Simulation summary

[DFT (r2SCAN)] a Ge dangling bond (backed by three O) near the interface of GeO2 on Ge(001), 3.7 Å into the amorphous GeO2 from interface 2, total charge 0, reaction: Ge-H + HF → Ge-F + H2 (remark: one path at one site in one model; only H's modes are counted; not checked against measurements): zero-point vibrational energy (ZPVE) correction to the forward barrier height, with H = -0.129 eV, ZPE correction to Ea,fwd with D in place of H = -0.091 eV, ΔZPE‡_rev (H) = 0.052 eV, ZPVE correction to the reverse reaction barrier with D = 0.037 eV, zero-point energy contribution to ΔE of reaction, with hydrogen = -0.181 eV, ZPE correction to ΔE_rxn with D in place of H = -0.128 eV
[RPBE//rev-vdW-DF2] NH3* → NH2* + H* on Mo(110) precovered with 7.1 NH/nm², slab area 1.12 × 10⁻¹⁴ cm² per cell (remark: the layer has a lower arrangement that the search missed; counts from the reactant's rearranged layer; the search may have missed a lower arrangement of the layer; any barrier to entering the layer is left out): transition-state energy relative to the gas-phase reactant = 0.57 eV
[PBE0-D3(BJ)//ωB97X-D3(BJ)] gas-phase DI channel e⁻ + AuCl(C2H4) → 2e⁻ + Au(C2H4)⁺ + Cl (remark: not checked against measurements): 0 K thermochemical threshold energy = 11.27 eV
[B3LYP-D4/C-PCM] second transition state in the aqueous cleavage of the Si-O bond of Si(OH)2(O⁻)-OSiH3 (a cluster model of SiO2 in an alkali) by acid hydrolysis with H3O⁺, 3 further explicit waters, etchant at 1 mol/L, associative path; at this point: 2 H transfers: Si–O distance to the leaving group = 1.755 angstrom, imaginary frequency (absolute value) = 674 cm-1
[PBE0-D3(BJ)/SMD//B3LYP-D4 with 12 explicit outer waters] complexation reaction [MoO2(OH)2(H2O)] + H3PO4 → [MoO2(H2PO4)(OH)(H2O)2] in water, ligand, in any protonation state: phosphate (remark: not checked against measurements, and ωB97M-V/SMD's mean absolute error on binding constants is 1.8 log units): logarithm of the equilibrium constant (log_10 K) at 25 °C = 0.1
[PBEsol ΔSCF on r²SCAN+rVV10 geometries] amorphous Al2O3 with 7.2 OH groups/nm², surface O atom (bonded to H and 2 Al; donating an H bond to O; 2.5 Å below the adsorbate-free surface's top heavy atom) beside intact adsorbed SiCl2, areal coverage of 0.90 per square nanometer (remark: its lab check passed, but had no case like this; one small patch, and a learned potential made the glass; the surface is metastable, as it has a lower form; at best metastable, as a reacted form is lower; a bond of the surface opens): O 1s BE (vs. E_vac of the adsorbate-free surface, one-point calibration to experiment) = 537.97 eV, O 1s binding energy shift relative to the substrate peak = 1.92 eV
[PBE0-D3(BJ)] gaseous AsCl2(hmds), hmds: bis(trimethylsilyl)amido: d(As-Cl), centre to ligand = 2.212 angstrom, d(As-N), centre to ligand = 1.807 angstrom, intrinsic atomic orbital partial charge on the central arsenic = 0.87 e, q(As) of the central atom from Bader analysis = 1.44 e
[harmonic transition-state theory on rev-vdW-DF2] reaction SiH2I2* → SiHI2* + H* on Si-terminated CoSi2(111) precovered with 4.0 (Cp) per nm², slab area 1.49 × 10⁻¹⁴ cm² per cell (remark: this method missed its lab check on clean surfaces' barriers; the layer rearranges into a higher form than its reference, and a lower one may exist): log10 of the reverse rate coefficient in s⁻¹ per surface site at 300 °C, for unit coverages of the reacting species = 9.6
[RPBE on r²SCAN+rVV10 geometries] one Co atom on free-standing graphene with a trivacancy (remark: the same calculation in r2SCAN+rVV10 missed its lab check): Eb at the lowest-energy site, relative to the free atom (positive = bound) = 5.22 eV, energy at the penetration transition state, referenced to the free atom = -5.23 eV, ΔE at the most stable site, relative to an adatom on the defect-free sheet = -5.08 eV, transition-state energy for passing through the sheet, relative to an adatom on the pristine sheet = -5.09 eV
[ωB97M-V//r²SCAN+rVV10] monoclinic HfO2(-111) after chlorination, carrying 2.3 terminal Cl/nm² and 6.9 bridging Cl/nm², etch step *HfCl3 + HF(g) → *HfCl3-F + H (on 1 O) (HF splitting its H-F bond), periodic surface cell, 1.31 nm² in area (remark: not checked against measurements; includes the strain of a crowded layer): ΔE_ads before reaction (negative if bound) = -0.34 eV, E(product) − E(separated reactants) = 0.43 eV, E(lowest product found) − E(separated reactants) for the same dissociation (product bonding may differ from the equation) = -0.52 eV
[optB88-vdW//r²SCAN+rVV10] bare tungsten(110), reaction C2H5O* → C2H4O + H* at a full inhibitor layer of ethanol (bound by EtOH → C2H5O* + ½ H2; 6.7 per nm²), 1.48 nm² of surface per supercell (remark: r2SCAN+rVV10 missed its lab check on layers' densities and losses): kinetic barrier = 0.86 eV, reaction energy with products adsorbed = 0.25 eV, ΔEr (gaseous product desorbed) = 1.48 eV, energy of desorption of the volatile product = 1.23 eV
[optB88-vdW//rev-vdW-DF2] reaction cyclo[C(CHC)CCHCHCH]* → cyclo[CCCHCHCH]* + CHC* on Al-terminated RuAl(100) (remark: the same calculation in rev-vdW-DF2 missed its lab check): Ea from the adsorbed reactant = 1.36 eV
[hybrid DFT (HSE06)] Si in place of Hf in the a-HfO2 stack between TaN(001) electrodes, with an added 4.8 O/nm², 3.0 Å from the outermost electrode layer at interface 1, site with 1 N + 6 O nearest neighbours, areal density 8.0×10¹³ cm⁻² (remark: one site in one model; includes a wider rearrangement of the stack; a hybrid's energy for a metal is a doubtful reference; not checked against measurements): formation energy with the Fermi level aligned to that of the electrode, using Si and hcp Hf as reference states = 3.22 eV
[HSE06 on r²SCAN geometries] excess Al atom in non-crystalline Y2Si2O7, q = +3 e, Fermi level in mid-gap, arithmetic mean over the global-minimum sites of the cells (remark: not checked against measurements; a learned potential made the glass): dissolution energy with respect to a free Al atom = -7.33 eV
[LAK on r²SCAN geometries] amorphous In-Ga-Zn oxide (In:Ga:Zn = 10:1:1), In atom (neighbours O at 2.08, 2.08, 2.09, 2.20 and 2.21 Å; nearest metal Zn at 3.02 Å; 4.16 Å from the defect) at an O vacancy (charge +1; the missing O was bonded to 2 Ga and 1 Zn; nearest metals Ga at 1.8 Å, Ga at 1.9 Å, Zn at 2.1 Å, Ga at 3.2 Å and In at 3.5 Å) (remark: a learned potential made the glass; it may ionize in a larger cell; this form is never the stable one in HSE06): s-projected atomic spin population (PAW sphere) = 0.005 electrons, p-electron spin moment of the atom within its PAW sphere = 0.004 electrons, spin-up minus spin-down d occupation in the atom's PAW sphere = 0.001 electrons
[rev-vdW-DF2 on r²SCAN+rVV10 geometries] a-SiN:H ([H] = 20 at.%, cell composition Si44N62H26), reaction Si-H + HF → Si-F + H2 of one molecule with one Si-H bond, cleavage of one 1.48 Å bond chosen for a low-lying transition state, the Si under attack having one H neighbor at 1.48 Å and three N at 1.69, 1.72 and 1.78 Å, the leaving H bonded to 1 Si (remark: barely checked against measurements; the glass is a bond-switching model; other bonds change too; probably about 0.2 eV too low, to judge by coupled cluster on molecules): relative TS energy ΔETS (w.r.t. the gas-phase reactant and guest-free glass) = 0.54 eV, ΔE‡ relative to the molecule's lowest minimum beside the bond = 1.37 eV
[scalar-relativistic ωB97M-V] isolated neutral Fe–Tl atom pair, lowest state identified, atoms colliding head-on, vs. initial relative kinetic energy (remark: not checked against measurements; lacks spin-orbit coupling, which matters here): apsis of the collision at 1 eV = 2.080 angstrom, apsis of the collision at 3 eV = 1.931 angstrom, apsis of the collision at 10 eV = 1.695 angstrom, apsis of the collision at 30 eV = 1.438 angstrom, apsis of the collision at 100 eV = 1.143 angstrom
[r²SCAN ΔSCF on r²SCAN+rVV10 geometries] hydroxylated α-cristobalite SiO2(101) (single silanols, 4.9 OH/nm²), C atom (bonded to 3 H and C; one of 5 alike) of intact adsorbed Ta(OEt)5, areal coverage of 0.61 per square nanometer (remark: its lab check passed, but had no case like this): C 1s BE (vs. E_vac of the adsorbate-free surface, one-point calibration to experiment) = 290.01 eV
[optB88-vdW//rev-vdW-DF2] the reaction AlCpCl2* → AlCpCl* + Cl* on Al/Rh-terminated RhAl(110) (remark: this method puts whole depositions too far uphill): energy of reaction with all species adsorbed separately = -0.01 eV
[r²SCAN with half a core hole] non-crystalline In-Zn oxide of metal composition In:Zn = 1:1, O atom (neighbours Zn at 1.91 Å (which has 4 O), Zn at 2.02 Å (5 O), Zn at 2.06 Å (4 O), In at 2.23 Å (6 O)), defect-free quenched configuration #4, spectral broadening 1 eV, measured ZnO peak used as the energy calibration standard (remark: such values missed their lab check; a learned potential made the glass): leading-edge position of the O K-edge XAS at σ_abs = 0.25 Mb = 531.51 eV, intensity-weighted mean energy of the O K-edge absorption (528–548 eV) = 538.67 eV, X-ray absorption peak energy Ep (O K edge, 1st of 2 peaks) = 534.8 eV, O K-edge absorption peak energy (2nd of 2 peaks) = 543.4 eV
[LAK on r²SCAN geometries] non-crystalline In-Zn oxide of metal composition In:Zn = 1:5, H that isn't a hydroxyl's at interstitial H (charge 0; with a neutral H atom or a hole on O) (remark: a learned potential made the glass; such forms are almost never the stable ones; some sites aren't minima in HSE06; some sites ionize in HSE06): mean value of the isotropic ¹H hyperfine parameter over 10 sites = 593 MHz, lowest ¹H A_iso among 10 sites = 235 MHz, highest isotropic hyperfine constant a_iso of ¹H across 10 sites = 905 MHz, 1σ scatter of the ¹H Fermi contact coupling over 10 sites = 190 MHz
[DFT (r2SCAN)] a-InGaZnO4 (cooling rate 270 K/ps), O atom (bonded to 1 In, 1 Ga and 1 Zn; 3.00 Å from the defect) at an O vacancy holding one H (charge +1; as H on metal; the missing O was bonded to 2 In and 1 Ga; nearest metals Ga at 1.5 Å, In at 2.2 Å, In at 2.7 Å, Ga at 3.5 Å and Ga at 3.6 Å) (remark: not checked against measurements; a learned potential made the glass; without the cell's charged background, about 0.2 eV higher per unit of positive charge; with the core hole its sign may differ): initial-state chemical shift of the O 1s binding energy from its mean in the defect-free film = 0.56 eV, initial-state O 1s core-level binding energy shift relative to the same atom in the defect-free structure = 0.37 eV
[r²SCAN+rVV10] one tungsten atom on an unsupported 1H-WSe2 monolayer with a pair of selenium vacancies stacked directly above one another in the two faces, activated state for permeation through the membrane: E_def(sheet) = 4.34 eV
[DFT (r2SCAN)] hexagonal La2O3 (P-3m1, no. 164), La-site Rh: rhodium Bader net charge at a total defect charge of +5 = 1.95 e, rhodium Bader net charge at a total defect charge of +3 = 1.97 e, rhodium Bader net charge at a total defect charge of +2 = 1.80 e, rhodium Bader net charge at a total defect charge of +1 = 1.45 e, rhodium Bader net charge at a total defect charge of 0 = 1.18 e, rhodium Bader net charge at a total defect charge of -1 = 0.87 e
[HSE06 on r²SCAN geometries] amorphous In-Ga-Zn oxide (In:Ga:Zn = 1:3:6), O atom (bonded to 1 Ga and 2 Zn; 2.54 Å from the defect) at interstitial H (charge -1; as H on metal; nearest metals Zn at 1.7 Å, In at 1.9 Å, Zn at 2.8 Å, Zn at 2.9 Å and Zn at 3.2 Å) (remark: such values missed their lab check; a learned potential made the glass; usually not the lowest form at this charge): ¹⁷O QCC (C_Q) = 4.81 MHz
[optB88-vdW//rev-vdW-DF2] formation of surface-bound Ta(N(CH3)2)4 and N(CH3)2 fragments from adsorbed Ta(N(CH3)2)5 on the (110) face of Al3Ta terminated by Al atoms (remark: the same calculation in rev-vdW-DF2 missed its lab check): Ea from the adsorbed reactant = 0.52 eV, transition-state energy relative to the gas-phase reactant = -0.55 eV
[HISS] an O vacancy with added NH near the interface of amorphous HfO2 on amorphous InGaZn4O7, 0.6 Å into the amorphous InGaZn4O7 from interface 1 (remark: one site in one model; a metastable level in HSE06; the passivant doesn't stay bonded at the defect; the same calculation in HSE06 missed its lab check): (+2/+1) charge transition level above the VBM of amorphous InGaZn4O7 = 1.60 eV
[LAK + Boltzmann transport with a constant mean free path] Y2Cu2In (P4/mbm), r2SCAN structure (remark: the same calculation in r2SCAN missed its lab check): Hall carrier density at 295 K from the absolute value of the average Hall coefficient = 4.10 ×10²² cm⁻³, 295 K Hall mobility per nm of MFP = 1.15 cm²/Vs
[r²SCAN+rVV10] monoclinic Hf0.25Zr0.75O2 (P21/c) with uncompensated O vacancies on 3.12% of O sites, zero stress, one Zr24Hf8O62 special quasirandom structure (SQS): calculated density = 6.884 g/cc, effective polar optical phonon frequency = 354 cm-1
[DFT (r2SCAN)] Ti substituting for W at the (211) twin boundary in C11b WSi2, substituting on the most open W site, one solute atom per 0.85 nm² (remark: not checked against measurements): energy change on moving the solute from a substitutional site in bulk WSi2 to the segregation site = -0.49 eV
[PBEsol + Boltzmann transport with electron-phonon scattering] PtCd (P4/mmm) (remark: the same calculation in r2SCAN missed its lab check): a-axis phonon-limited resistivity at 295 K = 4.29 μΩ-cm, phonon-limited electrical resistivity along c at 295 K = 2.53 μΩ-cm, phonon-limited electrical resistivity at 295 K from the direction-averaged conductivity = 3.48 μΩ-cm, carrier mean free path of the electrons at 295 K, as the ρλ product over the electron-phonon resistivity = 30.7 nm
[r²SCAN+rVV10] layered perovskite Sr2TiO4 (Ruddlesden-Popper type) with Ba occupying 2 of the Sr sites in every 4 formula units, lowest arrangement found, stress-free, space group Pmma (remark: not checked against measurements): max. O displacement from ideal site = 0.10 angstrom